Calculated properties

Task: estimate the r2SCAN+rVV10 result for BaPbO2 in C2/m.
Answer: net moment 0.00 μB/atom

Task: estimate the rev-vdW-DF2 result for NbI2Cl3 in Pmmn.
Answer: volume 36.5 Å³/atom

Task: estimate the hybrid DFT (HSE06) result for lithium sodium sulfate (NaLiSO4) in I-4.
Answer: net moment 0.00 μB/atom

Task: estimate the DFT (r2SCAN) result for Ba3FeN3 in P63/m.
Answer: density 5.36 g/cm³ and energy above competing phases -57 meV/atom

Q: What does DFT (r2SCAN) give for niobium oxyphosphate (NbO(PO4)) in P4_2/mbc?
A: The energy of formation is -2.63 eV/atom.

Q: What does PBE0 give for CsRb2(BH4)3 in Imm2?
A: The theoretical band gap is 7.59 eV.

Task: estimate the r2SCAN+rVV10 result for Sc3Hg3CN in P3m1.
Answer: share of sunlight that a flat surface absorbs 45 %, plasmonic quality −ε1/ε2 at 633 nm 0.00, reflectance at 633 nm 54 % and contrast of the reflectance between polarisations at 633 nm 2 points

Task: estimate the a learned potential, harmonic, on a structure that the potential relaxed and DFT didn't result for Ti2WGe2 in P4/mbm (element: Ge).
Answer: lowest optical phonon at Γ (negative if imaginary) by a learned potential 88 cm⁻¹, highest phonon at Γ without the LO shift by a learned potential 344 cm⁻¹, lowest phonon among the waves that double the cell (negative if imaginary) by a learned potential 77 cm⁻¹, most imaginary phonon (negative, or 0 if there is none) by a learned potential 0 cm⁻¹, top of the phonon spectrum by a learned potential 359 cm⁻¹ and mean phonon frequency by a learned potential 209 cm⁻¹